{"compound": "the reactant complex of the gas-phase ligand exchange AlH2Cl + BH3 → AlH3 + BH2Cl", "system": "singlet", "method": "r2SCAN-D4//ωB97X-D3(BJ)", "remark": "not checked against measurements", "enthalpy minus the summed enthalpies of the isolated reactants, all at 298 K [kJ/mol]": -177.3}
{"compound": "reactant complex of the gas-phase insertion Ti(N(CH3)2)2Cl2 + SiCl2 → Ti(N(CH3)2)2(SiCl3)Cl", "system": "singlet state", "method": "PBE0-D3(BJ)//ωB97X-D3(BJ)", "remark": "not checked against measurements", "enthalpy minus the summed enthalpies of the isolated reactants, all at 298 K [kJ/mol]": -46.8}
{"compound": "reactant complex of the gas-phase ligand exchange NbH3Cp2 + AlCl3 → NbH2Cp2Cl + AlHCl2", "system": "singlet state", "method": "r2SCAN-D4//ωB97X-D3(BJ)", "remark": "not checked against measurements", "enthalpy minus the summed enthalpies of the isolated reactants, all at 298 K [kJ/mol]": -125.3}
{"compound": "the reactant complex of the gas-phase ligand exchange MoCp(CO)2(NO) + Al(CH3)3 → Mo(CH3)(CO)2(NO) + Al(CH3)2Cp", "system": "singlet", "method": "r2SCAN-D4//ωB97X-D3(BJ)", "remark": "not checked against measurements", "enthalpy minus the summed enthalpies of the isolated reactants, all at 298 K [kJ/mol]": -45.0}
{"compound": "pre-reaction complex of the gas-phase ligand exchange GaH(C2H5)2 + AlH3 → GaH2(C2H5) + AlH2(C2H5)", "system": "singlet state", "method": "r2SCAN-D4//ωB97X-D3(BJ)", "remark": "not checked against measurements", "enthalpy minus the summed enthalpies of the isolated reactants, all at 298 K [kJ/mol]": -141.2}
{"compound": "reactant complex (RC) for HfI4 + (CH3)3CNH2 → Hf((CH3)3CNH)I3 + HI (protolysis, gas phase)", "system": "singlet state", "method": "r2SCAN-D4//ωB97X-D3(BJ)", "remark": "not checked against measurements", "enthalpy minus the summed enthalpies of the isolated reactants, all at 298 K [kJ/mol]": -73.9}
{"compound": "complex between the products NiBrCl and HCl of the gas-phase NiCl2 + HBr protolysis", "system": "2S+1 = 3", "method": "PBE0-D3(BJ)//ωB97X-D3(BJ)", "remark": "not checked against measurements", "enthalpy minus the summed enthalpies of the isolated reactants, all at 298 K [kJ/mol]": -50.9}
{"compound": "the reactant complex of the gas-phase protolysis WOF4 + CH3SH → WO(CH3S)F3 + HF", "system": "singlet", "method": "r2SCAN-D4//ωB97X-D3(BJ)", "remark": "not checked against measurements", "enthalpy minus the summed enthalpies of the isolated reactants, all at 298 K [kJ/mol]": -64.4}
{"compound": "the reactant complex of the gas-phase oxidative addition Rh(EtCp)(CO) + CH3OH → RhH(CH3O)(EtCp)(CO)", "system": "singlet", "method": "r2SCAN-D4//ωB97X-D3(BJ)", "remark": "not checked against measurements", "enthalpy minus the summed enthalpies of the isolated reactants, all at 298 K [kJ/mol]": -86.1}
{"compound": "post-reaction complex of the ligand exchange YCl3 + SiH2I2 → YCl2I + SiH2ClI in the gas phase", "system": "singlet state", "method": "PW6B95-D3(BJ)//ωB97X-D3(BJ)", "remark": "not checked against measurements", "enthalpy minus the summed enthalpies of the isolated reactants, all at 298 K [kJ/mol]": -78.3}
{"compound": "gas-phase reactant complex of Al(N(CH3)2)3 + N2H4 -> Al(N(CH3)2)2(NH2NH) + HN(CH3)2 (protolysis)", "system": "singlet state", "method": "ωB97M-V//ωB97X-D3(BJ)", "remark": "not checked against measurements", "enthalpy minus the summed enthalpies of the isolated reactants, all at 298 K [kJ/mol]": -95.4}
{"compound": "entrance-channel complex of the gas-phase MoO(CH3O)3Cl + CH3OH → MoO(CH3O)4 + HCl protolysis", "system": "singlet state", "method": "ωB97M-V//ωB97X-D3(BJ)", "remark": "not checked against measurements", "enthalpy minus the summed enthalpies of the isolated reactants, all at 298 K [kJ/mol]": -56.5}